DFT results

According to GGA-PBE, Ag2PdSn (space group Pm) (+0.8% uniaxial strain along [100]) has a computed energy band gap of 0.0 eV.